Calculated properties

hydroxylated α-phase Al<sub>2</sub>O<sub>3</sub> (1-102) bearing 4.1/nm² terminal OH and 4.1/nm² bridging OH, ordered monolayer of the aminosilane C14H16F17NSi (O-H* + R-SiMe2(NMe2) → O-SiMe2R* + HNMe2, R = 1H,1H,2H,2H-perfluorodecyl), 2.05 molecules per nm², 1 per cell by optB88-vdW on rev-vdW-DF2 geometries (remark: not checked against measurements) => ΔE<sub>rxn</sub> per molecule (vs uncoated surface + gas, negative if favourable) -2.09 eV
β-phase Si<sub>3</sub>N<sub>4</sub> (10-10) surface with areal densities of 4.5 NH<sub>2</sub>/nm² and 4.5 NH/nm², band of the antisymmetric N-H stretch of NH2 bonded to Si (one mode per cell) at the reacting site after the step N-H* + Hf(NMe2)4 → N-Hf(NMe2)3* + HNMe2, 1.3 nm² cell by r2SCAN+rVV10 (remark: such values missed their lab check in r2SCAN+rVV10; the product may have lower forms) => harmonic wavenumber 3616 cm^-1, Morse-estimated fundamental ν<sub>01</sub> 3458 cm^-1, ν̃_harm with H replaced by ²H 2667 cm^-1
Ir(EtCp)(chd) adsorbed on Ir(111) precovered with 3.7 NH per nm², 1.61 nm² cell, chd: 1,3-cyclohexadiene by RPBE//rev-vdW-DF2 (remark: the same calculation in rev-vdW-DF2 missed its lab check on clean surfaces; the layer has a lower arrangement that the search missed; the search may have missed a lower arrangement of the layer; it binds differently on the clean surface) => change in adsorption energy relative to the clean surface (positive = weaker binding) -0.30 eV
C-type yttrium oxide, point defect Al<sub>Y</sub>, on the Y site with 6 O neighbours at a mean 2.28 Å, net spin 0 μB at charge 0 and 1 μB at charge -1 by r2SCAN meta-GGA (remark: this method missed its lab check) => transition level ε(0/1-) measured from the VBM 4.51 eV, transition level ε(0/1-) measured down from the CBM 0.16 eV
As dangling bond with one As, one Ga and one In back-bond near the Al<sub>2</sub>O<sub>3</sub>/As-terminated In<sub>0.5</sub>Ga<sub>0.5</sub>As(001) interface, 1.4 Å into the In0.5Ga0.5As from interface 2, the lower As-terminated (001) face of In0.5Ga0.5As against Al2O3, total charge 0, reaction: As-H + H2O → As-OH + H2 by r2SCAN + harmonic transition-state theory (remark: one path at one site in one model; an end point may not be fully relaxed; may include a change elsewhere in the stack; more than one step, with one saddle converged; only H's modes are counted, with one too many at the saddle; no tunnelling; not checked against measurements) => H/D KIE for the reverse step at 125 °C 1.6, H/D KIE for the reverse step at 400 °C 1.4
wurtzite gallium nitride [No. 186], Cd<sub>Ga</sub>–Cd<sub>Ga</sub>, net spin 1 μB at charge -1 and 0 μB at charge -2 by HSE06 hybrid DFT (remark: the pair isn't bound at some charges; such values missed their lab check) => photoluminescence linewidth at 0 K for recombination of a conduction-band electron with the defect in charge state -1 0.36 eV, PL band width W(0 K) for hole capture by the -2 state 0.33 eV
amorphous GaZnO_x (Ga/Zn = 5/1), O atom (bonded to 3 Ga; 3.92 Å from the defect) at an O vacancy (charge +2; the missing O was bonded to 3 Ga; nearest metals Ga at 1.9 Å, Ga at 2.6 Å, Ga at 2.8 Å, Ga at 3.0 Å and Ga at 3.0 Å) by r2SCAN meta-GGA (remark: such values missed their lab check; a learned potential made the glass; includes a lasting rearrangement of the glass) => electric quadrupole coupling constant C_Q of the O-17 nucleus 5.05 MHz, EFG tensor asymmetry 0.67
IGZO (InGaZnO<sub>4</sub>) [No. 10], point defect Os<sub>Ga</sub>, Ga and Zn ordered in rows, charge 0, spin 3/2, about Cs symmetry, nucleus: O with 2 Zn at 1.96 Å, 1 Ga at 2.00 Å and 1 Os at 2.22 Å, 2.22 Å from the atom with the most spin by HSE06 hybrid DFT => isotropic ¹⁷O hyperfine constant A<sub>iso</sub> -39.0 MHz, anisotropic part b of the ¹⁷O hyperfine interaction (A∥ = a<sub>iso</sub> + 2b) -4.81 MHz, oxygen-17 quadrupole coupling constant (QCC) -1.12 MHz, asymmetry parameter of the electric-field-gradient (EFG) tensor 0.61, net spin within the atom's Voronoi cell 0.168 electrons, spin-up minus spin-down s occupation in the atom's PAW sphere 0.014 electrons
β-silicon carbide, Vac<sub>C</sub>–Al<sub>Si</sub>, 3C polytype, charge 0, spin 1/2, about Cs symmetry, nucleus: Si with 3 C at 1.86 to 1.91 Å, 3.22 Å from the atom with the most spin, mean of 2 alike by DD-PBE0 on HSE06 geometries (remark: the isotropic part lacks core polarization) => ²⁹Si a<sub>iso</sub> -83.8 MHz, ²⁹Si anisotropic hyperfine parameter b (with A∥ = a + 2b) -10.1 MHz
reactant complex (RC) of the oxidative addition Ni(PF<sub>3</sub>)<sub>3</sub>(g) + CH<sub>3</sub>CH<sub>2</sub>I(g) → Ni(C<sub>2</sub>H<sub>5</sub>)I(PF<sub>3</sub>)<sub>3</sub>(g), singlet by PBE0-D3(BJ)//ωB97X-D3(BJ) (ωB97X-V for some structures) (remark: not checked against measurements) => enthalpy relative to the separated reactants at 298 K -87.8 kJ mol⁻¹
amorphous InZnO_x (In/Zn = 5/1), O atom (bonded to 3 In and 1 Zn at 1.92 to 2.20 Å), defect-free, quenched sample 6 by r2SCAN meta-GGA (remark: such values missed their lab check; a learned potential made the glass) => electric quadrupole coupling constant C_Q of the O-17 nucleus 2.12 MHz, EFG tensor asymmetry 0.40
Cu [Fm-3m], randomly placed Ti atoms on Cu sites, 12.0 per 100 lattice sites, atoms at rest, averaged over directions by r2SCAN + Kubo-Greenwood on PBEsol geometries => electrical resistivity in the T → 0 limit 114 micro-ohm cm, residual resistivity per unit defect concentration 9.5 μΩ cm per % of sites
zirconium nitride (ZrN) [No. 225], point defect Br<sub>i</sub>, most stable site, Br takes a site of N and pushes that atom out, Br next to 4 N and 6 Zr, host N displaced off the lattice sites, Br taken from Br2 gas by RPBE on rescaled r2SCAN geometries (remark: not checked against measurements; the small cell strains the interstitial, raising its energy) => solution energy without ZPE correction 8.98 eV, heat of solution with the ZPE correction calculated in r2SCAN 9.02 eV
monoclinic gallium oxide, Zr<sub>Ga</sub>–N<sub>O</sub>, in its lowest form at each charge by HSE06 hybrid DFT (remark: not checked against measurements) => defect relaxation volume for q = 0 10.9 Å³, slope of the defect formation energy versus biaxial strain in the (001) plane (tensile positive) for charge state 0 -184 meV/%, strain derivative of the defect formation energy under uniaxial tension along [100], charge state 0 -44 meV/%
rutile SnO2 [P42/mnm], Al on Sn's site next to Al on Sn's site, charge -1, spin 1/2, about Cs symmetry, nucleus: Sn with 6 O at 2.06 to 2.09 Å, 4.67 Å from the atom with the most spin by HSE06 hybrid DFT (remark: the isotropic part lacks core polarization) => Fermi contact term of the ¹¹⁹Sn hyperfine interaction 18.1 MHz, anisotropic ¹¹⁹Sn hyperfine coupling constant b (A∥ = a + 2b) 0.50 MHz
(111) surface of silicon with one Cl atop every top-layer Si atom, etch step (*Si)2SiCl2 + Cl(g) → (*Si)SiCl3 + *Si• (Cl• breaking the Si-Si back bond; once the site has reacted with 1 Cl2), 1.15 nm² cell by HSE06-D3(BJ)//r2SCAN+rVV10 (remark: not checked against measurements; an adsorbed atom starts beneath the surface; includes the strain of a crowded layer; without the halogen atom's spin-orbit coupling) => binding energy of the reactant on the surface before reaction (negative if bound) -0.31 eV
bare m-HfO<sub>2</sub>(-111) surface, F atom (in F5W; bonded to W; 1.9 Å above the adsorbate-free surface's top heavy atom; one of 2 alike) of the adsorbed product of the step WF6 → WF5* + F*, coverage 0.76 per nm² by r2SCAN ΔSCF on r2SCAN+rVV10 geometries (remark: not checked against measurements; the product may have lower forms) => initial-state contribution to the F 1s core-level shift relative to F bonded to W in gas-phase WF<sub>6</sub> -1.30 eV
Mg/Ge co-doped rocksalt AlN with 4.17% Mg and 4.17% Ge on the cation sites, stress-free, one quasi-random Al44Mg2Ge2N48 cell by r2SCAN+rVV10 (remark: not checked against measurements) => unit-cell parameter a 4.050 angstrom
reaction SiFI2* → SiI2* + F* on Si-terminated ZrSi2(021) (axes c < a < b) by rev-vdW-DF2 (remark: this method missed its lab check) => E<sub>a</sub> from the adsorbed reactant 0.74 eV
step RuCl2(CO)3* + Al* → RuCl(CO)3* + AlCl* on Ru(0001) with a preadsorbed Al coverage of 13.2 nm⁻², surface cell area 1.59 nm² by RPBE//rev-vdW-DF2 (remark: an adsorbed state may be short-lived; it may split as it lands; the surface itself rearranges; the search may have missed a lower arrangement of the layer; only an estimate, as no saddle converged) => E<sub>TS</sub> − E<sub>IS</sub>, with the reactants adsorbed separately as the initial state 0.02 eV
α-cristobalite SiO<sub>2</sub>(101) slab bearing 4.9 single silanols (≡Si-OH) per square nanometer of surface, band of the Si-O stretch of OH bonded to Si (mixed with the bend of OH bonded to Si; motion of the slab's own bonds; the lower in wavenumber of 2 such; 2 modes per cell) at the reacting site after the step O-Hf(C5H5)(OH)2* + H2O → O-Hf(OH)3* + CpH (earlier: HfCp(NMe2)3 binds at O-H and loses NMe2 as HNMe2, then H2O replaces the grafted group's NMe2 with OH, releasing HNMe2 (twice)), 1.6 nm² cell by GGA-PBEsol (remark: not checked against measurements; the product may have lower forms) => out-of-plane IR intensity per cell 160 km/mol
interstitial O near the interface of amorphous Al2O3 on amorphous In3GaZn2O8, 1.5 Å into the amorphous Al2O3 from interface 2, bonded to 2 O at charge +2, bonded to 2 Al + 1 Ga at charge -2, Fermi level at the VBM of amorphous In3GaZn2O8, against O2 molecules by HSE06 hybrid DFT (remark: one site in one model; its depth differs with its charge; not checked against measurements) => formation energy of the +1 charge state 0.12 eV
initially bare CoSi2(111), ending in a Si-Co-Si trilayer, after adsorbing 0.9 Cl per nm², 1.10 nm² cell by rev-vdW-DF2//r2SCAN+rVV10 => φ 5.21 eV, work function change upon surface modification -0.09 eV
AlTi<sub>2</sub>N [No. 194], MAX-phase structure, in tension along [2-1-10], other stresses relaxed by r2SCAN meta-GGA => transverse strain ε_[0001] under an applied tensile strain of 1% -0.3 %, transverse strain ε_[0001] under an applied tensile strain of 2.5% -0.6 %, transverse strain ε_[0001] under an applied tensile strain of 5% -1.3 %, transverse strain ε_[0001] under an applied tensile strain of 7.5% -1.8 %, transverse strain ε_[0001] under an applied tensile strain of 10% -2.5 %, transverse strain ε_[0001] under an applied tensile strain of 12.5% -3.1 %